DFT results

monoclinic CeNp2Se6Tl2 [No. 12]
functional: r2SCAN+rVV10
nearest neighbours (Np–Se): 2.88 Å
nearest neighbours (Ce–Se): 2.93 Å
nearest neighbours (Tl–Se): 3.29 Å

cubic AlMo4Se4Te4 [No. 216]
functional: r2SCAN shifted to the HSE06 gap
direct absorption at 589 nm: 3.4 per μm
efficiency of an ideal solar cell 0.5 μm thick by direct absorption: 19.6 %

Sc2ZnGa8 [P4/mmm]
functional: r²SCAN
permittivity at 633 nm (ε1): -14
permittivity at 633 nm (ε2): 33

rhombohedral Cd4SeTe3 [No. 160]
functional: r2SCAN+rVV10 shifted to the HSE06 gap
calculated onset above band gap: 0.09 eV
onset of direct absorption at 10 per μm: 2.74 eV
direct absorption at 589 nm: 4.1 per μm
efficiency of an ideal solar cell 0.5 μm thick by direct absorption: 29.7 %

La2Rh4AuAs3 [P-4m2]
functional: r²SCAN
mean interband ε2 from 800 to 2500 nm: 33

Ba2UVS6 [Fm-3m]
functional: r²SCAN
net magnetic moment: 0.3 μB per atom

orthorhombic HfMoTa [No. 38]
functional: r²SCAN
electrons per atom (filled shells, Hf 5d): 2.9
band centre from the Fermi level (filled shells, Hf 5d): -1.40 eV
electrons per atom (filled shells, Ta 5d): 4.0
band centre from the Fermi level (filled shells, Ta 5d): -1.75 eV
electrons per atom (filled shells, Mo 4d): 5.3
band centre from the Fermi level (filled shells, Mo 4d): -2.01 eV

hexagonal CeNiZn [No. 189]
functional: r²SCAN
resistivity times mean free path along worst axis: 25.4 ×10⁻¹⁶ Ω m²
spin polarisation of current: -41 %

tetragonal AsBaFMn [No. 129]
functional: r²SCAN
elastic constant (C11): 108 GPa
elastic constant (C12): 18.5 GPa
elastic constant (C13): 38.1 GPa
elastic constant (C33): 75.6 GPa
elastic constant (C44): 35.7 GPa
elastic constant (C66): 29.0 GPa

orthorhombic S3VY [No. 62]
functional: r2SCAN shifted to the HSE06 gap
refractive index at long wavelengths: 3.35
electronic permittivity: 11.2
refractive index at 589 nm: 2.36
birefringence at long wavelengths: 0.261
birefringence at 589 nm: 0.279
onset of direct absorption at 1 per μm: 1.11 eV

PuMn2 [R-3m]
functional: r²SCAN
states at the Fermi level: 0.59 per eV per atom

B2 HNa
functional: r²SCAN
formation energy: -0.1 eV per atom
experiment: HNa (rock-salt, Fm-3m): formation enthalpy -13.7 kcal/mol (298 K)